DFT results

According to MACE-MPA-0 (machine-learned potential), orthorhombic SrPbTi2O6 [Cmcm, orthorhombic] has an E_f of -2.87 eV per atom.

At the rev-vdW-DF2 level, orthorhombic Mg2CdSnO4 [Pmm2, orthorhombic] shows an E_f of -1.76 eV per atom.

At the DFT (LDA) level, orthorhombic Sn2GeSiO8 [Cmm2, orthorhombic] (remark: doubtful: it includes the strain energy of another functional's geometry) shows an E_f of -2.22 eV per atom.

At the rev-vdW-DF2 level, SnHgS2 [P-6m2] shows an E_f of -0.15 eV per atom.

According to PET-MAD-S 1.6 (machine-learned potential), tetragonal NaSnIBr2 [P4/mmm, tetragonal] has an E_f of -1.02 eV per atom.

At the DFT-PBEsol level, tetragonal EuIrGe3 [I4mm, tetragonal] shows an E_f of -0.67 eV per atom.

At the DFT-r2SCAN level, orthorhombic Sc3GaAl2N6 [Amm2, orthorhombic] shows an E_f of -1.54 eV per atom.

At the DFT-PBE level, monoclinic VTiSi2 [P21/m, monoclinic] shows an E_f of -0.58 eV per atom.

According to optB88-vdW, trigonal CdGe2I6 [P-3m1, trigonal] has an E_f of -0.82 eV per atom.

According to DFT-r2SCAN, monoclinic InAlNSb [Cm, monoclinic] (remark: doubtful: it includes the strain energy of another functional's geometry) has an E_f of -0.24 eV per atom.

At the DFT (LDA) level, tetragonal SmAlGe [I41md, tetragonal] shows an E_f of -0.65 eV per atom.

According to PW91, trigonal Cr2WMoN4 [P3m1, trigonal] (remark: doubtful: it includes the strain energy of another functional's geometry) has an E_f of -0.65 eV per atom.